Q: What does r2SCAN+rVV10 give for the zinc(0001)–N-terminated ditantalum nitride (11−21) interface?
A: The work of separation is 1.42 J/m², the contact angle is 0 degrees and the spacing is 1.53 Å.

Task: estimate the r2SCAN+rVV10 result for tetragonal tin(IV) fluoride (001) with a tetragonal manganese dioxide (100) overlayer.
Answer: work of separation 0.739 J/m², shortest distance across 1.86 Å and interface dipole -2.10 eV

Q: What does r2SCAN+rVV10 give for cubic germanium telluride (110) with a tetragonal cadmium silicon arsenide (101) overlayer, coincidence cell 2?
A: The work of separation is 0.450 J/m², the shortest distance across is 2.71 Å and the interface dipole is -0.192 eV.

Task: estimate the r2SCAN+rVV10 result for I4/mmm K2MgH4(001) on F-43m GaAs(100).
Answer: work of separation 0.650 J/m², shortest distance across 1.77 Å and interface dipole -3.35 eV

Task: estimate the r2SCAN+rVV10 result for orthorhombic dicalcium silicide (001) with a tetragonal Hf₃Si₂(110) overlayer (remark: this method failed a lab check: work of separation).
Answer: work of separation 2.22 J/m²

Q: What does r2SCAN+rVV10 give for R-3m Y2C(0001) on R-3c RhF3(0001) (remark: this method failed a lab check: work of separation)?
A: The work of separation is 6.63 J/m².

Q: What does r2SCAN+rVV10 give for hexagonal molybdenum phosphide (10-10) with a rutile-type ruthenium dioxide (110) overlayer?
A: The work of separation is 2.64 J/m², the shortest distance across is 1.60 Å and the contact potential is 0.0754 eV.

Task: estimate the r2SCAN+rVV10 result for the cobalt aluminide (110)–Ta-terminated tungsten carbide-structured tantalum nitride (0001) interface.
Answer: work of separation 5.13 J/m², work of adhesion (at most twice the metal's surface energy) 5.13 J/m², contact angle 23.0 degrees and spacing 2.26 Å

Task: estimate the r2SCAN+rVV10 result for tetragonal Ba₂ZrO₄(110) with a monoclinic indium tantalate (010) overlayer.
Answer: work of separation 1.68 J/m², shortest distance across 2.02 Å and interface dipole 0.572 eV

Q: What does r2SCAN+rVV10 give for Pm-3m NdCd(110) on Cm InGa3N4(010) [wurtzite (11-20)] (remark: this method failed a lab check: work of separation)?
A: The work of separation is 2.12 J/m².

Task: estimate the r2SCAN+rVV10 result for enargite-type copper selenophosphate (010) with a cubic nickel monoaluminide (110) overlayer (remark: this method failed a lab check: work of separation).
Answer: work of separation 1.49 J/m²

Task: estimate the r2SCAN+rVV10 result for hexagonal magnesium telluride (10-10) with a hexagonal tungsten diselenide (0001) overlayer.
Answer: work of separation 0.206 J/m², shortest distance across 3.29 Å and interface dipole -0.547 eV

Task: estimate the r2SCAN+rVV10 result for Pm-3m RuAl(110) on Pnnm In4Te3(010), fit 2 (remark: this method failed a lab check: work of separation).
Answer: work of separation 1.56 J/m²

Task: estimate the r2SCAN+rVV10 result for monoclinic Gd₃BiO₃(20-1) with a cubic ceria(111) overlayer.
Answer: work of separation 1.77 J/m², shortest distance across 2.19 Å and interface dipole -0.273 eV

Q: What does r2SCAN+rVV10 give for rhombohedral LaCuO₂(01-12) with a face-centered cubic gold(111) overlayer (remark: this method failed a lab check: work of separation)?
A: The work of separation is 1.00 J/m².

Q: What does r2SCAN+rVV10 give for hexagonal Ti₂AlC(0001) with a rhombohedral Ti₈C₅(0001) overlayer?
A: The work of separation is 5.79 J/m², the shortest distance across is 2.14 Å and the contact potential is 0.139 eV.